[DFT (PBEsol)] CaCdAsH [P63mc]: lowest zone-center optical phonon frequency (negative if imaginary) = 60.46 1/cm